Task: estimate the r²SCAN+rVV10 result for Hf adatom at a close-packed Mo(110) step (remark: this method missed its lab check on barriers; the program warned about an electronic state; the slab's magnetism may be an artefact).
Answer: activation energy for adatom hopping on the upper terrace 0.357 eV, hopping barrier for interlayer transport down the step, measured from the upper-edge site 1.544 eV and descent saddle-point energy for the exchange mechanism, relative to the upper-edge adsorption site 0.968 eV

Task: estimate the DFT (PBEsol) result for a single Nb adatom at an A step (with a square microfacet) of Os(0001) (remark: the same calculation in r2SCAN+rVV10 missed its lab check on barriers).
Answer: activation energy for adatom hopping on the upper terrace 0.554 eV, step-edge diffusion barrier (hopping along the step's foot) 1.144 eV, hopping barrier for interlayer transport down the step, measured from the upper-edge site 1.069 eV, ESB for a descending hop (descent transition state relative to terrace transition state) 0.710 eV, descent saddle-point energy for the exchange mechanism, relative to the upper-edge adsorption site 0.934 eV and additional step-edge barrier for exchange descent, taken as descent saddle energy minus terrace saddle energy 0.575 eV

Task: estimate the DFT (PBEsol) result for an adsorbed Ta monomer at a type-B step (triangular microfacet) on Pt(111) (remark: the same calculation in r2SCAN+rVV10 missed its lab check on barriers; the adatom is metastable, as it's lower once it enters or rearranges the surface).
Answer: activation energy for adatom hopping on the upper terrace 0.183 eV, step-edge diffusion barrier (hopping along the step's foot) 0.665 eV, ESB for a descending hop (descent transition state relative to terrace transition state) 1.108 eV, descent saddle-point energy for the exchange mechanism, relative to the upper-edge adsorption site 0.085 eV and additional step-edge barrier for exchange descent, taken as descent saddle energy minus terrace saddle energy 0.095 eV

Task: estimate the DFT (PBEsol) result for a single Ni adatom at an A step (with a square microfacet) of Au(111) (remark: the same calculation in r2SCAN+rVV10 missed its lab check on barriers).
Answer: activation energy for adatom hopping on the upper terrace 0.163 eV, step-edge diffusion barrier (hopping along the step's foot) 0.764 eV, hopping barrier for interlayer transport down the step, measured from the upper-edge site 0.620 eV, ESB for a descending hop (descent transition state relative to terrace transition state) 0.373 eV, descent saddle-point energy for the exchange mechanism, relative to the upper-edge adsorption site 0.137 eV and additional step-edge barrier for exchange descent, taken as descent saddle energy minus terrace saddle energy -0.110 eV